Simulation summary

SrCaCoF7 (Pnma); r2SCAN+U; strontium phonon band centre 138 cm⁻¹; calcium phonon band centre 226 cm⁻¹; cobalt phonon band centre 286 cm⁻¹; fluorine phonon band centre 273 cm⁻¹
Al2SbAs (P-4m2), conduction-band electrons; PBEsol on HSE06 bands; multivalley density of states effective mass (300 K) 0.20 mₑ; band-edge effective density of states at T = 300 K 0.23 ×10¹⁹ per cm³; modeled Seebeck coefficient at a carrier concentration of 1 × 10¹⁸ cm⁻³ and 300 K -240 μV K⁻¹; highest model-predicted power factor (PF) at 300 K 16 μW/(cm K²); high-frequency dielectric constant ε∞ 9.40; total dielectric constant (electronic + ionic) 11.1